First-principles data

crystalline AlCr/amorphous ZrO₂ stack, interfacial oxygen 2 nm⁻²
functional: r2SCAN
remark: a learned potential made the glass; this method failed its lab check
effective work function: 3.741 eV

Ba₃Si/amorphous ZrO₂ stack
functional: r2SCAN
remark: a learned potential made the glass; this method failed a lab check: effective work function on HfO₂
effective work function: 3.561 eV

MoRu/amorphous HfO₂ stack
functional: r2SCAN
remark: a learned potential made the glass; this method failed a lab check: effective work function on HfO₂
effective work function: 4.065 eV

Pd/amorphous ZrO₂ stack
functional: r2SCAN
remark: a learned potential made the glass; this method failed a lab check: effective work function on HfO₂
effective work function: 4.964 eV

Mn3Hf on amorphous ZrO2
functional: r2SCAN
remark: a learned potential made the glass; this method failed a lab check: effective work function on HfO₂
effective work function: 3.837 eV

Co₃Tl/amorphous ZrO₂ stack
functional: r2SCAN
remark: a learned potential made the glass; this method failed a lab check: effective work function on HfO₂
effective work function: 4.167 eV

crystalline Tc on amorphous ZrO2 with 4.5 O/nm² between them
functional: r2SCAN
remark: a learned potential made the glass; this method failed its lab check
effective work function: 4.510 eV

crystalline Re₃Ni/amorphous ZrO₂ stack, interfacial oxygen 2 nm⁻²
functional: r2SCAN
remark: a learned potential made the glass; this method failed its lab check
effective work function: 4.506 eV

Cu₃La/amorphous Al₂O₃ stack
functional: r2SCAN
remark: a learned potential made the glass; this method failed a lab check: effective work function on HfO₂
effective work function: 3.427 eV

crystalline IrTi/amorphous Al₂O₃ stack, interfacial oxygen 2 nm⁻²
functional: r2SCAN
remark: a learned potential made the glass; this method failed its lab check
effective work function: 4.546 eV

Tc₃Pt/amorphous HfSiO₄ stack
functional: r2SCAN
remark: a learned potential made the glass; this method failed a lab check: effective work function on HfO₂
effective work function: 4.596 eV

crystalline IrMo/amorphous HfSiO₄ stack, interfacial oxygen 7 nm⁻²
functional: r2SCAN
remark: a learned potential made the glass; this method failed its lab check
effective work function: 5.610 eV